crystal	space group	method	r2SCAN gap without the coupling [eV]
triclinic C14H11ClF3N	#2	r²SCAN	2.19
orthorhombic Ba3GaAs3	#62	r²SCAN	0.60
hexagonal CsSb4O6Cl	#191	r²SCAN	3.31
rhombohedral Cs2ZrTe3O12	#166	r²SCAN	2.48